reaction [Cr(C6H5O2)(H2O)4]²⁺ ⇌ [Cr(C6H4O2)(H2O)4]⁺ + H⁺ in aqueous solution, ligand, in any protonation state: catecholate by PBE0-D3(BJ)/SMD//B3LYP-D4 with 12 explicit outer waters (remark: the same calculation in ωB97M-V/SMD missed its lab check; the method's mean absolute error on like measurements is 2.2 log units) → dissociation constant (pKa, 25 °C) -0.5
ionization of [Mn(C3H2O4)(H2O)4] in water to its conjugate base [Mn(C3H2O4)(OH)(H2O)3]⁻ and H⁺, ligand, in any protonation state: malonate by ωB97M-V/SMD//B3LYP-D4 with no outer waters and a literature proton hydration energy (remark: this method missed its lab check; the method's mean absolute error on like measurements is 4.1 log units) → dissociation constant (pKa, 25 °C) 14.4, standard reaction Gibbs energy at 25 °C 82.1 kJ/mol
dissociation step [Au(NH2OH)(H2O)]⁺ = [Au(NH2OH)(OH)] + H⁺ (aqueous), ligand, in any protonation state: hydroxylamine by LC-ωPBE-D3(BJ)/SMD//B3LYP-D4 with no outer waters and a literature proton hydration energy (remark: the same calculation in ωB97M-V/SMD missed its lab check; the method's mean absolute error on like measurements is 4.1 log units) → dissociation constant (pKa, 25 °C) 4.8
reaction [Ti(C2O4)2(H2O)3](aq) ⇌ [Ti(C2O4)2(OH)(H2O)]⁻(aq) + H2O + H⁺(aq), ligand, in any protonation state: oxalate by PBE0-D3(BJ)/SMD//B3LYP-D4 with 12 explicit outer waters (remark: the same calculation in ωB97M-V/SMD missed its lab check; the method's mean absolute error on like measurements is 2.2 log units) → dissociation constant (pKa, 25 °C) -6.2
dissociation step [Zn(C2H7O7P2)(H2O)4]⁺ = [Zn(C2H6O7P2)(H2O)4] + H⁺ (aqueous), ligand, in any protonation state: 1-hydroxyethane-1,1-diphosphonate by PBE0-D3(BJ)/SMD//B3LYP-D4 with 12 explicit outer waters (remark: the same calculation in ωB97M-V/SMD missed its lab check; the method's mean absolute error on like measurements is 2.2 log units) → dissociation constant (pKa, 25 °C) 0.4
reaction [Ti(C3H3O4)2(OH)2(H2O)](aq) ⇌ [Ti(C3H2O4)2(OH)(H2O)]⁻(aq) + H2O + H⁺(aq), ligand, in any protonation state: malonate by r2SCAN-D4/SMD//B3LYP-D4 with no outer waters and a literature proton hydration energy (remark: the same calculation in ωB97M-V/SMD missed its lab check; the method's mean absolute error on like measurements is 4.0 log units) → dissociation constant (pKa, 25 °C) -4.3
[Sc(C3H2O4)(H2O)4]⁺ + H2O ⇌ [Sc(C3H2O4)(OH)(H2O)4] + H⁺ (aq), ligand, in any protonation state: malonate by LC-ωPBE-D3(BJ)/SMD//B3LYP-D4 with no outer waters and a literature proton hydration energy (remark: the same calculation in ωB97M-V/SMD missed its lab check; the method's mean absolute error on like measurements is 4.1 log units) → dissociation constant (pKa, 25 °C) 8.4
the aqueous equilibrium [Au(C2O4)(H2O)2]⁺ ⇌ [Au(C2O4)(OH)(H2O)] + H⁺, ligand, in any protonation state: oxalate by r2SCAN-D4/SMD//B3LYP-D4 with no outer waters and a literature proton hydration energy (remark: the same calculation in ωB97M-V/SMD missed its lab check; the method's mean absolute error on like measurements is 4.0 log units) → dissociation constant (pKa, 25 °C) -8.0